Simulation summary

Q: What does r2SCAN give for orthorhombic Al$_4$Ru$_2$CoCu [#38] (at the lattice parameters of Ti$_4$Ru$_2$CoCu)?
A: The avg. NN distance r$_{NN}$ is 2.599 angstrom and the average Al-site bond length (14 nearest neighbors) is 2.810 angstrom.

Q: What does PBEsol give for orthorhombic NiIn$_2$O$_4$ [#74] (at the lattice parameters of NiGa$_2$O$_4$)?
A: The avg. NN distance r$_{NN}$ is 1.941 angstrom and the mean first-shell distance ⟨R⟩ for the In site is 2.008 angstrom.